Calculated properties

Y$_{2}$CoNi$_{4}$Si$_{3}$ (yttrium cobalt nickel silicide) (P$\bar{4}$m2, No. 115), +2% uniaxial strain along [100] | SOGGA | atomic volume: 14 Å³/atom
SnNi$_{10}$SiSe$_{4}$ (Cmmm, No. 65), -2.4% uniaxial strain along [001] | rev-vdW-DF2 | atomic volume: 15 Å³/atom
intermetallic Pd$_{5}$Ni (C2/m, No. 12) | DFT (PBEsol) | atomic volume: 14 Å³/atom
MnIrP (manganese iridium phosphide) (P$\bar{6}$2m, No. 189) | HSE12s (remark: doubtful) | atomic volume: 14 Å³/atom
intermetallic VRhCoPt (Pmmm, No. 47) | DFT (LDA) | atomic volume: 12 Å³/atom
intermetallic FeNi$_{2}$Au (R$\bar{3}$m, No. 166) | CHGNet 0.3.0 (machine-learned potential) | atomic volume: 13 Å³/atom
C4H10F4SiS2 (P21/c) | rVV10 | atomic volume: 10 Å³/atom
intermetallic CrPtPdNi (P2/m, No. 10), +1.6% biaxial strain in the (010) plane | DFT (PBEsol) | atomic volume: 14 Å³/atom
CaPd2SiP (I4mm), +1% uniaxial strain along [100] | PET-OMat-S (machine-learned potential) | atomic volume: 17 Å³/atom
LiRbH$_{2}$Br$_{2}$Cl$_{2}$ (C2, No. 5) | SevenNet-0 (machine-learned potential) | atomic volume: 28 Å³/atom
intermetallic Lu$_{6}$Cu$_{2}$ZnAg$_{3}$ (I4mm, No. 107) | DFT (r2SCAN) | atomic volume: 21 Å³/atom
intermetallic V$_{2}$RhPd (P4/mmm, No. 123) | hybrid DFT (HSE06) | atomic volume: 13 Å³/atom
Bi$_{2}$MnAlO$_{6}$ (bismuth manganese aluminum oxide) (P4/mmm, No. 123) | DFT (r2SCAN) | atomic volume: 11 Å³/atom
Ba2ScBiTi2O9 (Cmmm) | DFT (PBEsol) | atomic volume: 13 Å³/atom
YMnFeGe2 (I-4m2), -0.75% biaxial strain in the (001) plane | DFT (r2SCAN) (remark: doubtful) | atomic volume: 17 Å³/atom
TaHf$_{2}$S$_{2}$Se$_{4}$ (P3m1, No. 156) | rev-vdW-DF2 | atomic volume: 23 Å³/atom